Calculated properties

With hybrid DFT (HSE06), we obtain for a (100)-oriented C₂₈H₂₈CdCl₂N₈ surface (space group P1̄, No. 2) (a half layer of H termination above CH, CH (out of C₂H₃Cl), C (out of 3 C), H, C, CH, 2 C (out of 3 C), CH₂Cl (out of C₂H₃Cl), H, H, H, C₂N₂, a half layer of H and H, from the bulk band edges) an electron affinity (EA) of 1.07 eV.

With r²SCAN+rVV10 with HSE06 band edges, we obtain for the Mg_Al defect in AgAlTeSe (space group I2₁2₁2₁, No. 24) (growth conditions giving the lowest defect formation energy) a formation energy (charge 0, Fermi level at VBM) of 1.59 eV and a formation energy (charge -1, Fermi level at VBM) of 1.69 eV.

Calculations on the N_Se defect in ordered Hg₀.₅Zn₀.₅Se (space group Pna2₁, No. 33) (under growth conditions most conducive to the defect, on the 4a site at (0.07, 0.61, 0.65)) with r²SCAN+rVV10 with HSE06 band edges yield a formation energy for E_F in the middle of the band gap of 3.41 eV.

Calculations on a (101)-oriented Ti₃Pt₅ surface (space group Ibam, No. 72) (TiPt termination above TiPt₃) with DFT (r2SCAN) yield a surface energy per unit area of 2.02 J/m^2.